Computed values

C18H17N3OS in P-1; r2SCAN + SOC; valence-band spin splitting 0.00 meV; linear spin-splitting coefficient for holes 0.00 eV Å; conduction band spin-splitting energy 0.00 meV; linear spin-splitting coefficient of the conduction band 0.00 eV Å
KNbS6 in Cc; r2SCAN + SOC; valence-band spin splitting 5 meV; conduction band spin-splitting energy 12 meV
K2NiAs2 in Cmcm; r2SCAN + SOC; valence-band spin splitting 0.00 meV; linear spin-splitting coefficient for holes 0.00 eV Å; conduction band spin-splitting energy 0.00 meV; linear spin-splitting coefficient of the conduction band 0.00 eV Å
KLiSrBr4 in P21/m; r2SCAN + SOC; valence-band spin splitting 0.00 meV; linear spin-splitting coefficient for holes 0.00 eV Å; conduction band spin-splitting energy 0.00 meV; linear spin-splitting coefficient of the conduction band 0.00 eV Å
Sr3CaCl4F4 in P4mm; r2SCAN + SOC; valence-band spin splitting 0.00 meV; conduction band spin-splitting energy 0.00 meV
K3Nb(O2)4 in I-42m; r2SCAN + SOC; valence-band spin splitting 0.00 meV; conduction band spin-splitting energy 0.00 meV
K2PdP2S6 in Pnma; r2SCAN + SOC; valence-band spin splitting 0.00 meV; linear spin-splitting coefficient for holes 0.00 eV Å; conduction band spin-splitting energy 0.00 meV; linear spin-splitting coefficient of the conduction band 0.00 eV Å
Na4BaPd3F12 in Im-3; r2SCAN + SOC; valence-band spin splitting 0.00 meV; linear spin-splitting coefficient for holes 0.00 eV Å; conduction band spin-splitting energy 0.00 meV; linear spin-splitting coefficient of the conduction band 0.00 eV Å
Cs3SbO3 in P213; r2SCAN + SOC; valence-band spin splitting 0.00 meV; conduction band spin-splitting energy 3 meV
K2AgAs in Cmcm; r2SCAN + SOC; valence-band spin splitting 0.00 meV; linear spin-splitting coefficient for holes 0.00 eV Å; conduction band spin-splitting energy 0.00 meV; linear spin-splitting coefficient of the conduction band 0.00 eV Å
Tl3BS3 in P21/m; r2SCAN + SOC; valence-band spin splitting 0.00 meV; linear spin-splitting coefficient for holes 0.00 eV Å; conduction band spin-splitting energy 0.00 meV; linear spin-splitting coefficient of the conduction band 0.00 eV Å
LaMgPH2 in P4mm; r2SCAN + SOC; valence-band spin splitting 0.00 meV; linear spin-splitting coefficient for holes 0.05 eV Å; conduction band spin-splitting energy 34 meV
RbHgAsCl6 in P312; r2SCAN + SOC; valence-band spin splitting 6 meV; conduction band spin-splitting energy 0.00 meV
LaYTe3 in Cmcm; r2SCAN + SOC; valence-band spin splitting 0.00 meV; linear spin-splitting coefficient for holes 0.00 eV Å; conduction band spin-splitting energy 0.00 meV; linear spin-splitting coefficient of the conduction band 0.00 eV Å
Y2(CN2)3 in R-3c; r2SCAN + SOC; valence-band spin splitting 0.00 meV; linear spin-splitting coefficient for holes 0.00 eV Å; conduction band spin-splitting energy 0.00 meV; linear spin-splitting coefficient of the conduction band 0.00 eV Å
Rb3CaCd2F9 in P-3m1; r2SCAN + SOC; valence-band spin splitting 0.00 meV; linear spin-splitting coefficient for holes 0.00 eV Å; conduction band spin-splitting energy 0.00 meV; linear spin-splitting coefficient of the conduction band 0.00 eV Å